Simulation summary

r2SCAN+rVV10 run on HgSr2SbAs in #36 finished: energy above hull = 3 meV/atom, cohesive energy = 3.12 eV/atom, density = 6.19 g/cm³, formation energy with spin-orbit coupling = -1.034 eV/atom
r2SCAN meta-GGA run on Ir2LaB2C in #139 finished: mean Bader charge (La) = 1.74 e, mean Bader charge (Ir) = -0.59 e, mean Bader charge (B) = 0.85 e, mean Bader charge (C) = -2.25 e
r2SCAN meta-GGA run on PdNiNbTa in #99 finished: permittivity at 633 nm (ε1) = 9.8, permittivity at 633 nm (ε2) = 29
r2SCAN+rVV10 run on Sc2BaSb2 in #139 finished: site moments (Ba) = 0.06 μB, site moments (Sc) = 0.51 μB, site moments (Sb) = -0.05 μB
r2SCAN+rVV10 run on InBi3Te4 in #6 finished: nearest neighbours (In–Te) = 2.90 Å, nearest neighbours (Bi–Te) = 3.00 Å, nearest neighbours (Bi–Bi) = 3.03 Å
r2SCAN meta-GGA run on In5TiMg4 in #123 finished: formation energy = -0.14 eV per atom
r2SCAN meta-GGA run on Ag2RhBa6 in #14 finished: mean Bader basin volume (Ba) = 42.9 Å³, mean Bader basin volume (Rh) = 39.8 Å³, mean Bader basin volume (Ag) = 52.9 Å³
r2SCAN meta-GGA run on ZnFeZr2 in #123 finished: colour CIELAB (L*) = 76, colour CIELAB (a*) = 0.00, colour CIELAB (b*) = -1, colour CIELAB (C*) = 1
r2SCAN meta-GGA run on Hf2MgSc2 in #166 finished: quadrupole coupling size (Mg) = 7.92 MHz, highest NQR line (Mg) = 2.38 MHz, field gradient Vzz (Hf) = 11.2 ×10²¹ V/m², field gradient's asymmetry (Hf) = 0.00, quadrupole coupling size (Hf) = 914 MHz, highest NQR line (Hf) = 196 MHz
r2SCAN meta-GGA run on In3AgBa4 in #123 finished: volume = 37.7 Å³ per atom
r2SCAN+rVV10 run on Ca3Tl2Cl8 in #12 finished: volume = 31.6 Å³ per atom
r2SCAN meta-GGA run on L21 AlFeNi2 finished: mean Bader charge (Ni) = -1.10 e, mean Bader charge (Fe) = 0.38 e, mean Bader charge (Al) = 1.82 e
r2SCAN+rVV10 run on TeSe2 in P2 finished: electrons per atom (filled shells, Te 5s) = 1.9, band centre from the valence band top (filled shells, Te 5s) = -11.14 eV, electrons per atom (filled shells, Te 5p) = 3.9, band centre from the valence band top (filled shells, Te 5p) = -2.96 eV, electrons per atom (filled shells, Se 4p) = 4.1, band centre from the valence band top (filled shells, Se 4p) = -3.42 eV
r2SCAN meta-GGA run on LiBa3RhO6 in C2/c finished: theoretical band gap = 0.09 eV
r2SCAN meta-GGA run on Sn2Zn2Mg2Ca in #166 finished: unscreened plasma energy of free electrons = 3.43 eV, least unscreened plasma energy over polarisations = 2.52 eV, lowest plasmon = 12.48 eV, interband onset = 0.40 eV, sunlight absorbed by an opaque piece = 41 %, daylight through a 10 nm film = 11 %
r2SCAN meta-GGA run on Ir3NiGe4 in #6 finished: colour CIELAB (L*) = 73, colour CIELAB (a*) = 1, colour CIELAB (b*) = 1, colour CIELAB (C*) = 1